Simulation summary

* copper iron scandium oxide (Cu2FeSc2O6) (space group P2/m, no. 10): r2SCAN+U formation energy from the elements -2.36 eV/atom
* LiBeBi intermetallic (space group P6_3mc, no. 186): HSE calculated energy gap 1.09 eV
* Mn3Ba2Sb2O2 (space group I4/mmm, no. 139): r²SCAN ρ_calc 6.00 g/cm³, formation energy ΔE_cp relative to the most competing phases 8 meV per atom, cohesive energy 4.21 eV/atom, electronic DOS g(E_F) 0.16 per eV per atom
* zinc-blende beryllium oxide: r²SCAN calculated E_g^dir 8.51 eV; vs measured: BeO (P63mc): band gap 10.5 eV (300 K, average over anisotropy)
* Bi2Pb2Pd5CoSe4 (space group C2, no. 5): r²SCAN ρ_calc 9.36 g/cm³, cohesive energy 3.62 eV/atom, electronic DOS g(E_F) 0.275 per eV per atom
* barium rhodium arsenide (Ba3RhAs3) (space group C2/m, no. 12): r²SCAN volume per atom 29.1 A^3/atom
* Zr3Ca5Ge6SiTeO28 (space group Pm, no. 6): r²SCAN calculated energy gap 3.33 eV
* Cu2Au5Al intermetallic (space group Pbam, no. 55), (031) slab: r²SCAN surface energy 1.08 J m⁻²